DFT results

Formula	Symmetry	Theory	Result
MgZn3TeS3	R3m, No. 160	r2SCANh	total magnetic moment per atom 0.00 μB per atom
MgScHfN3	Imm2	r²SCAN	average volume per atom 11.2 Å³ per atom
Ba2ScZrSn2	P-4m2	r2SCAN+rVV10	modulus of rigidity (G) 20 GPa; elastic modulus (E) 50 GPa
Ca3MnFe12Ti16O48	Fmm2, No. 42	r2SCAN+U	calculated density 4.72 g/cm³; energy relative to the most stable decomposition products 43 meV atom⁻¹
Fe3Zn	P42/mcm, No. 132	r²SCAN	modulus of rigidity (G) 63 GPa; elastic modulus (E) 165 GPa
Ga4SbAsP2	I-4	r2SCAN+rVV10	total magnetic moment per atom 0.00 μB per atom
NaFe2Ni	Cmcm, No. 63	r²SCAN	calculated density 4.88 g/cm³; energy relative to the most stable decomposition products 520 meV atom⁻¹; E_coh per atom 3.30 eV/atom; density of states at the Fermi energy 0.53 per eV per atom
Lu2InSi2	P4/mbm, No. 127	r²SCAN	average volume per atom 20.2 Å³ per atom